Calculated properties

1. beryllium mercury zinc sulfide (BeHgZn3S5) (R3m): PET-OMat-S+D3(BJ) (machine-learned potential) shear modulus (VRH average) 29.82 GPa, VRH Young's modulus 78.84 GPa, C11 108.0 GPa, C12 52.43 GPa, C13 47.97 GPa, C33 158.8 GPa